optB88-vdW//rev-vdW-DF2 predicts that the reaction CH3C(C)CHCCH3* → CH3C(C)CHCCH2* + H* on Ru(0001) (remark: the same calculation in rev-vdW-DF2 missed its lab check) has a forward barrier Ea,fwd, referenced to the adsorbed reactant of 0.42 eV.
rev-vdW-DF2 gives the reaction Mo((CH3)3CN)2(N(CH3)2)2* → Mo((CH3)3CN)(N(CH3)2)2* + (CH3)3CN* on Mo(111) (remark: this method missed its lab check) a forward barrier Ea,fwd, referenced to the adsorbed reactant of 0.15 eV and an ETS − E(gas-phase reactant) of -4.62 eV.